Computed values

At the HSE06 level, Ti3Ni2AgAl15 (Cm) shows a density of states within about 0.4 eV of the Fermi level of 0.365 states/eV per atom. At the HSE06+D3 level, FeNb2S6 (Cm, monoclinic) (ε_[010] = +0.8%, uniaxial) shows a lattice constant a of 5.513 Å, a lattice constant b of 9.655 Å, a lattice constant c of 6.414 Å, a density of 4.406 g/cm³, a mean distance to the nearest neighbour of 2.327 Å and a shortest distance from Fe to its first shell of neighbours of 2.296 Å. At the optPBE-vdW level, Ca2CoPdZn (Imm2, orthorhombic) (in the unit cell of Ca2IrPdZn) shows a computed band gap of 0.00 eV. According to HSE06, Fe4S5 (Cmcm, orthorhombic) has a density of states within about 0.4 eV of the Fermi level of 0.228 states/eV per atom and a spin polarisation near the Fermi level of 65.49 %. According to SevenNet-0 (machine-learned potential), LaYGeN2O2 (P3m1, trigonal) has a formation energy of -1.71 eV per atom. At the TASK level, Ag2CrO2 (P-3m1, trigonal) (up-up-down magnetic order) shows a net magnetic moment of 0.18 μB per atom. According to r2SCAN, V3Ni2 (C2/c) has a volume of 12.0 Å³ per atom. According to r²SCAN+SOC, TaRh5 (Cmmm) has a computed band gap of 0.00 eV. According to LAK, a sheet of ScSb3Se4Te2 (+1% uniaxial strain in its plane, at right angles to a shortest lattice vector) (remark: doubtful) has an ionization potential of 5.80 eV. At the PBEsol level, TaNb2PO10 (Cm) (at 8 GPa) shows a lattice constant a of 7.680 Å, a lattice constant b of 6.852 Å, a lattice constant c of 7.091 Å, a density of 5.889 g/cm³, a mean distance to the nearest neighbour of 1.766 Å and a mean distance from the P site to its 6 nearest neighbours of 1.798 Å. According to PBEsol, Mo3Co2NiSi3 (P3m1, trigonal) (ε_[1-100] = +1%, uniaxial) has a density of states within about 0.2 eV of the Fermi level of 0.599 states/eV per atom, an energy relative to the unstrained cell of 0.291 meV/atom and a uniaxial stress, positive in tension of 0.808 GPa. At the r²SCAN+D3(BJ) level, Zr2Sn3S4Se6 (P3m1) shows a volume of 24.7 Å³ per atom. At the r2SCAN level, IrNiSi (P4/nmm, tetragonal) (under 1.5 GPa) shows a computed band gap of 0.00 eV. At the EV93 level, Ti3Co2PtSi3 (Cm, monoclinic) (ε_[001] = +2%, uniaxial) shows a density of states within about 0.2 eV of the Fermi level of 0.704 states/eV per atom. At the GAM level, Eu2H3Cl (P-3m1, trigonal) (+0.8% equibiaxial strain in (0001)) shows a largest spin moment on one atom of 6.763 μB, an energy relative to the unstrained cell of 0.382 meV/atom and a mean in-plane stress, positive in tension of 0.705 GPa. At the r2SCAN level, Zr2TiCo3Cu6 (Fmmm, orthorhombic) (+1.6% equibiaxial strain in (001)) shows a volume of 13.2 Å³ per atom. According to WC, CrSn2O6 (P42/mnm, tetragonal) has a density of states within about 0.4 eV of the Fermi level of 0.249 states/eV per atom, a spin polarisation near the Fermi level of 99.97 % and a largest spin moment on one atom of 1.920 μB. At the MACE-MPA-0 (machine-learned potential) level, Zn2InSb2 (I4/mmm, tetragonal) shows a volume of 25.7 Å³ per atom. At the HSE06 level, InSnBi (Cm) (remark: doubtful: it includes the strain energy of another functional's geometry) shows a formation energy of 0.10 eV per atom. According to HISS, ScCuAl4Ge2 (R-3m) (+1.2% shear strain between [0001] and [11-20]) has a density of states within about 0.2 eV of the Fermi level of 0.140 states/eV per atom, an energy relative to the unstrained cell of 0.525 meV/atom and a shear stress of 0.785 GPa. At the r2SCAN level, RbInBiH (R3m) shows a formation energy of -0.33 eV per atom. At the MACE-MPA-0 (machine-learned potential) level, Y2SeH4 (R-3m) shows a bulk modulus of 75 GPa. At the PBEsol level, NbMoGa6 (P4/mmm) (remark: without LO-TO splitting) shows a highest zone-center phonon frequency of 254 cm⁻¹. According to PBEsol, WMoIrCu (Pmm2, orthorhombic) (ε_[010] = +1%, uniaxial) has a density of states within about 0.2 eV of the Fermi level of 0.674 states/eV per atom, a mean Fermi velocity of 4.078 10⁵ m/s, an energy relative to the unstrained cell of 1.906 meV/atom and a uniaxial stress, positive in tension of 4.330 GPa. At the HSE06+D3(BJ) level, LaIBr (P21/m, monoclinic) shows a formation energy of -2.00 eV per atom. At the MACE-MPA-0 (machine-learned potential) level, SrCu3Si4O12 (Im-3, cubic) (remark: without LO-TO splitting) shows a highest zone-center phonon frequency of 682 cm⁻¹. At the r2SCAN level, Mg7Bi2 (P-31m, trigonal) shows a density of 4.404 g/cm³, a mean distance to the nearest neighbour of 3.139 Å, a lattice constant a of 5.828 Å, a lattice constant c of 7.537 Å and a mean distance from the Mg site to its 12 nearest neighbours of 3.266 Å. At the HSE06 level, HgCd3S2Se2 (R3m, rhombohedral) shows a density of 5.765 g/cm³, a mean distance to the nearest neighbour of 2.593 Å, a lattice constant a of 4.259 Å, a lattice constant c of 41.80 Å and a mean distance from the Hg site to its first shell of neighbours of 2.562 Å. According to LDA, a 2D sheet of ordered GeSe0.5Te0.5 (biaxial strain ε∥ = +1.5%) (remark: doubtful) has an ionization potential of 4.55 eV. According to PBEsol+DMFT, HfCr4Zn3 (P4/mmm) (remark: not the ground state) has a largest lasting moment of a d shell in the paramagnet of 3.736 μB and a largest instantaneous moment of a d shell of 3.915 μB. According to GFN1-xTB (tight binding), ordered Sn0.625Si0.375 (P-4m2, tetragonal) (shear strain of +1.12% between the [110] and [001] directions) has an energy relative to the unstrained cell of 0.242 meV/atom and a shear stress of 0.261 GPa. According to PET-MAD-S 1.6 (machine-learned potential), KNaPo (P4/nmm, tetragonal) has a formation energy of -1.09 eV per atom.